First-principles data

r2SCAN+U gives Fe$_7$Li$_5$O$_{12}$ in C2 a calculated band gap of 1.07 eV.
HSE06, on the structure from r2SCAN+rVV10 predicts that LiBSe$_2$ in I$\bar{4}$2d has a high-frequency dielectric constant (HSE06) of 5.69.